- BaCa2NBi [P4/mmm]: PET-OMAD-S (machine-learned potential) (remark: doubtful: the cell and its end members may not have kept one structure) mixing enthalpy with respect to Pm-3m Ba3NBi and Pm-3m Ca3NBi 82.09 meV atom⁻¹